Simulation summary

When an O atom (neighbours Ga at 1.81 Å (which has 5 O), Zn at 1.92 Å (4 O), Zn at 1.93 Å (4 O); 3.36 Å from the defect) at an O vacancy (charge 0; the missing O was bonded to 2 In and 1 Ga; nearest metals Ga at 1.2 Å, In at 1.8 Å, In at 2.6 Å, Ga at 3.3 Å and Zn at 3.6 Å) in low-density amorphous structure of InGaZnO$_{4}$ at 5.53 grams per cubic centimetre (1 eV broadening, energy scale calibrated to ZnO's measured peak) is calculated with LAK with a full core hole on r2SCAN geometries (remark: not checked against measurements; a learned potential made the glass), the σ$_{peak}$ (O K-edge absorption, 1st of 2 peaks) is 1.03 Mb and the absolute height of the 2nd of 2 peaks in the oxygen K-edge absorption spectrum is 1.01 Mb.

When an O vacancy adjacent to Sc incorporated on the Mg sublattice in rocksalt magnesium oxide (in its lowest form at each charge) is calculated with HSE06 (remark: not checked against measurements), the (+1/0) level relative to the valence band maximum is 5.71 eV, the ∂(ε(+1/0) − E$_{VBM}$)/∂P is 9 meV/GPa and the pressure coefficient of the (+1/0) transition level relative to the conduction band, as depth below the CBM is 55 meV/GPa.

We ran DLPNO-CCSD(T)/CBS//B3LYP-D4 plus ωB97M-V/SMD solvation on SiH$_{3}$-SiH$_{3}$ + H2O in water, Si-Si bond cleavage (cluster model of silicon) (1 further explicit water, in pure water, direct path with no adduct) (remark: this method missed its lab check) and found that its Gibbs free energy of the reactant complex relative to the separated reactants at 25 °C is 20.8 kJ/mol, its free-energy level of the transition state relative to the separated reactants, Si-O bond making with Si-Si scission and H transfer, 25 °C is 167.2 kJ/mol and its G(product complex) − G(separated reactants) at 25 °C is -52.6 kJ/mol.

When the CH$_{3}$ adsorbate on the Ru(0001) slab with a pre-existing adlayer of 1.9 Cp rings/nm² (1.59 nm² cell) is calculated with rev-vdW-DF2 (remark: this method missed its lab check on clean surfaces; the clean surface's cell may differ in width), the change in adsorption energy relative to the clean surface (positive = weaker binding) is 0.16 eV.